Computed values

vapor-phase ligand metathesis of MoO<sub>2</sub>Br<sub>2</sub> with TiCl<sub>4</sub> giving MoO<sub>2</sub>BrCl and TiBrCl<sub>3</sub>; r²SCAN-D4//ωB97X-D3(BJ) (remark: not checked against measurements; a lower saddle may exist); enthalpy of the singlet transition state for step 2 of 2 relative to the separated reactants at 298 K: 28.6 kJ mol⁻¹